Computed values

- TiZrSn2O6 [No. 25]: SevenNet-l3i5 (machine-learned potential) lowest zone-center optical phonon frequency (negative if imaginary) -80.10 cm-1